Calculated properties

Calculations on CScSeY (P-6m2, #187) with HSE06 yield a C44 of 78.63 GPa, a ν_H of 0.223, a speed of sound (longitudinal, polycrystalline) of 6.499 km s⁻¹, a transverse wave speed c_T in a polycrystalline solid of 3.879 km s⁻¹ and a Debye temperature from elastic constants of 485.9 K. Calculations on Ca2O4Pt (Pbam, #55) with HSE06 yield a min. optical phonon freq. at Γ (imag. as negative) of 97.98 cm⁻¹. With MACE-MPA-0 (machine-learned potential), we obtain for V3W2 (Fmmm, #69) (cell parameters taken from Ta2V3) (remark: without LO-TO splitting) a highest Γ-point phonon frequency of 222 cm⁻¹. Calculations on BrF3PdTl2 (Amm2, #38) with r²SCAN (remark: doubtful) yield a harmonic average of the effective mass of holes over crystal directions of 2.350 m_0. Calculations on AlIrLi2O4 (P2/m, #10) with r²SCAN (remark: without LO-TO splitting) yield a highest Γ-point phonon frequency of 623 cm⁻¹. Calculations on LaNaS4Sr2 (P2/m, #10) with r²SCAN yield a mean atomic volume of 26.4 Å³ per atom. With r²SCAN, we obtain for Ru3CuAl4 (Pmmm) a mass per unit volume of 7.490 g cm⁻³, an average nearest-neighbor distance of 2.519 Å, an a of 3.059 Å, a b-axis lattice constant of 4.128 Å, a cell parameter along the c axis of 8.335 Å and a mean distance d_avg of the 14 nearest atoms from the Cu site of 2.741 Å. With WC, we obtain for MgGeP2 (I-42d) (remark: doubtful: it includes the strain energy of another functional's geometry) a formation energy of -0.31 eV/atom. With r²SCAN, we obtain for CdH6IrNa (F-43m, #216) (remark: without LO-TO splitting) a highest Γ-point phonon frequency of 2140 cm⁻¹. Calculations on AuGaZn (P-62m, #189) with PET-OMat-S (machine-learned potential) yield a G_H of 5.87 GPa, a modulus of elasticity (Hill average) of 17.11 GPa, a C11 of 108.4 GPa, a C12 of 91.00 GPa, a C13 of 60.19 GPa and a C33 of 56.41 GPa. With r2SCAN+rVV10+SOC, we obtain for Al5Bi2PSb2 (R3m, #160) (remark: doubtful: it includes the strain energy of another functional's geometry) a formation energy of -0.14 eV/atom. Calculations on Ga2MgSe4 (P-42m, #111) with PBEsol (remark: doubtful) yield a harmonic average of the effective mass of holes over crystal directions of 0.805 m_0. With LDA, we obtain for CoFeSiTi (F-43m, #216) ((001)-plane biaxial strain: +0.75%) a DOS within ~0.2 eV of E_F of 0.669 states/eV per atom and an average band velocity magnitude at E_F of 1.857 10⁵ m/s. Calculations on BaO6Ta2 (P-31m, #162) ((11-20)-plane biaxial strain: +1.5%) with HISS yield a calculated energy gap of 6.73 eV. In experiments on unstrained BaO6Ta2 (orthorhombic), the band gap is 4.1 eV. Calculations on Si4TaTi (Amm2, #38) with PBEsol+DMFT yield a highest long-lived on-site d-electron moment in the paramagnetic (PM) phase of 0.086 Bohr magnetons, a maximum instantaneous local moment of a d shell of 1.637 Bohr magnetons and an effective mass enhancement of 1.049. With mBEEF, we obtain for O6PbSr2Ti (Fm-3m, #225) a mean atomic volume of 13.5 Å³ per atom. Calculations on CeHIO (R-3m, #166) with HSE06+D3(BJ) yield a K_0 of 55 GPa. With HSE06, we obtain for Ba3MgC4N8 (R-3m) a calculated energy gap of 3.75 eV. Calculations on BCHf2 (Amm2, #38) with r2SCAN+SOC yield a formation energy of -0.54 eV/atom. With PBEsol+D3(BJ), we obtain for ordered InP0.75As0.25 (P3m1, #156) (remark: without LO-TO splitting) a highest Γ-point phonon frequency of 337 cm⁻¹. Calculations on ordered In0.5Al0.5N (I-42d, #122) (-1.5% [001] uniaxial strain) with r²SCAN yield an elastic strain energy of 1.137 meV per atom and a uniaxial stress (tension positive) of -1.783 GPa. Calculations on AuSn (P2_1/m, #11) with PBEsol (remark: without LO-TO splitting) yield a highest Γ-point phonon frequency of 144 cm⁻¹. Calculations on BaP (Immm, #71) with PET-OMat-S+D3(BJ) (machine-learned potential) yield an orientation-averaged phonon thermal conductivity at room temperature of 5.209 W/(m·K) and an orientation-averaged phonon thermal conductivity at room temperature for isotopically pure material of 5.226 W/(m·K). With r²SCAN, we obtain for AuCoSe2 (P6_3/mmc, #194) a DOS within ~0.2 eV of E_F of 0.090 states/eV per atom.